First-principles data

Zn substituting for Ga in Ga3Al3As3SbP2 [P31m] (1 in 9) was studied in r²SCAN, where its lattice parameter a equals 6.932 Å, its cell parameter along the c axis equals 6.586 Å, its average distance from the dopant site to its 4 nearest neighbors equals 2.453 Å and its per-atom volume change ΔV/V0 equals -0.192 %.
Within GGA-PBE, tetragonal NiPtHf2Ge2 [P-4m2, No. 115] is found to have a lattice parameter a of 4.252 Å and a cell parameter along the c axis of 6.094 Å.
An ultrathin sheet of orthorhombic palladium disulfide [Pbca, No. 61] (layer count 1) was studied in LDA (remark: doubtful: it includes the strain energy of another functional's geometry), where its formation enthalpy equals -0.32 eV per atom.
Within GGA-PBEsol, a (001)-oriented surface of orthorhombic sodium magnesium fluoride (NaMgF3) [Pnma, No. 62] (10.7 Å slab) is found to have an IP of 7.98 eV.
Mn substituting for Al (Mn_Al) (site 2 of 3) in triclinic Ga2InAl3N6 [P1, No. 1] (on 1 of 9 sublattice sites) was studied in HSEsol (remark: doubtful), where its calculated max. energy gap near EF equals 1.612 eV.
The (110) surface of Ti2AuCu [P4mm] (4.5 Å film) was studied in GGA-PBEsol, where its ⟨dNN⟩ equals 2.539 Å, its height difference between the highest and lowest nuclei in the film equals 2.362 Å and its min. internuclear distance equals 2.467 Å.
the orthorhombic ZnCd2Te3 (100) surface [Imm2, No. 44] (6.7 Å slab) was studied in r²SCAN, where its γ_surf equals 0.29 J m-2.
Within GGA-PBEsol, orthorhombic FeMnNaAs2 [Cmme, No. 67] is found to have a density of states N(E) averaged over approximately EF ± 0.4 eV of 0.696 states/eV per atom, a near-EF spin polarization of -35.45 % and a largest local magnetic moment (spin contribution) of 1.791 Bohr magnetons.